Computed values

Q: What does DFT (PBE) give for Cd₂Zn₃Se₄Te (Imm2)?
A: The lowest q = 0 optical phonon frequency ν_opt (minus sign if imaginary) is 31.75 1/cm.

Task: estimate the MACE-MPA-0+D3(BJ) (machine-learned potential) result for Bi3Sb3Se4Te5 (Cm).
Answer: lowest q = 0 optical phonon frequency ν_opt (minus sign if imaginary) 38.25 1/cm

Task: estimate the EAM (force field) result for Co3Ag (Pmmn).
Answer: lowest q = 0 optical phonon frequency ν_opt (minus sign if imaginary) 90.40 1/cm

Q: What does SevenNet-0+D3(BJ) (machine-learned potential) give for Bi₂ScSbSe₂Te₄ (Pm)?
A: The lowest q = 0 optical phonon frequency ν_opt (minus sign if imaginary) is 31.41 1/cm.

Q: What does DFT-LDA give for GeSb₂SeTe₃ (R3m)?
A: The lowest q = 0 optical phonon frequency ν_opt (minus sign if imaginary) is 40.10 1/cm.

Q: What does PET-OMAD-S+D3(BJ) (machine-learned potential) give for ordered GaTe₀.₂₅Se₀.₇₅ (P2/m)?
A: The lowest q = 0 optical phonon frequency ν_opt (minus sign if imaginary) is 20.74 1/cm.

Q: What does SevenNet-l3i5+D3(BJ) (machine-learned potential) give for SnSiO4 (C2221)?
A: The lowest q = 0 optical phonon frequency ν_opt (minus sign if imaginary) is 60.31 1/cm.

Q: What does PET-MAD-S 1.6 (machine-learned potential) give for ordered Zr₀.₅Ti₀.₅Si (P2₁/m)?
A: The lowest q = 0 optical phonon frequency ν_opt (minus sign if imaginary) is 155.2 1/cm.

Task: estimate the PET-OMAD-S (machine-learned potential) result for Si₃GeSn₂ (P3m1).
Answer: lowest q = 0 optical phonon frequency ν_opt (minus sign if imaginary) 39.89 1/cm

Task: estimate the PET-OMat-S+D3(BJ) (machine-learned potential) result for ordered HfS₀.₅Se₁.₅ (C2/m).
Answer: lowest q = 0 optical phonon frequency ν_opt (minus sign if imaginary) 46.40 1/cm

Q: What does PET-OMat-S (machine-learned potential) give for MgZr₂TiBi₂ (Immm)?
A: The lowest q = 0 optical phonon frequency ν_opt (minus sign if imaginary) is 50.07 1/cm.

Q: What does DFT (PBE) give for TiMoAl₆ (C2/m)?
A: The lowest q = 0 optical phonon frequency ν_opt (minus sign if imaginary) is 164.9 1/cm.

Task: estimate the PET-OMat-S (machine-learned potential) result for CoCu₂ (P3̄m1).
Answer: lowest q = 0 optical phonon frequency ν_opt (minus sign if imaginary) 101.3 1/cm

Q: What does DFT (PBEsol) give for HfTiN (Cmmm)?
A: The lowest q = 0 optical phonon frequency ν_opt (minus sign if imaginary) is 59.64 1/cm.

Q: What does PBE+D3(BJ) give for AuCuO₄F₂ (C2)?
A: The lowest q = 0 optical phonon frequency ν_opt (minus sign if imaginary) is 81.17 1/cm.

Task: estimate the SevenNet-0 (machine-learned potential) result for MgCd₃Se₂Te₂ (P3m1).
Answer: lowest q = 0 optical phonon frequency ν_opt (minus sign if imaginary) 24.35 1/cm

Task: estimate the PET-OMAD-S (machine-learned potential) result for ordered ZrSi₀.₅Ge₀.₅ (P2₁/m).
Answer: lowest q = 0 optical phonon frequency ν_opt (minus sign if imaginary) 124.0 1/cm

Q: What does DFT-LDA give for Mg3Zn2O5 (C2/m)?
A: The lowest q = 0 optical phonon frequency ν_opt (minus sign if imaginary) is 141.8 1/cm.

Q: What does MACE-MPA-0 (machine-learned potential) give for ScVGe₂Si₂ (Amm2)?
A: The lowest q = 0 optical phonon frequency ν_opt (minus sign if imaginary) is 95.39 1/cm.

Q: What does DFT (PBE) give for Ni₂AuSn (Fm3̄m)?
A: The lowest q = 0 optical phonon frequency ν_opt (minus sign if imaginary) is 126.5 1/cm.

Task: estimate the DFT (PBE) result for ordered W₀.₇₅Mo₀.₂₅Si₂ (Cmmm).
Answer: lowest q = 0 optical phonon frequency ν_opt (minus sign if imaginary) 116.7 1/cm

Q: What does PET-OMat-S (machine-learned potential) give for CoNi4 (C2/m)?
A: The lowest q = 0 optical phonon frequency ν_opt (minus sign if imaginary) is 159.8 1/cm.

Q: What does DFT (PBE) give for Ga5AsSb4 (I-4m2)?
A: The lowest q = 0 optical phonon frequency ν_opt (minus sign if imaginary) is 45.06 1/cm.

Task: estimate the DFT (PBEsol) result for ScInGaN₃ (P3m1).
Answer: lowest q = 0 optical phonon frequency ν_opt (minus sign if imaginary) 110.8 1/cm, ε∞ (isotropic average) 9.404 and n_avg (long-wavelength limit, mean over directions) 3.067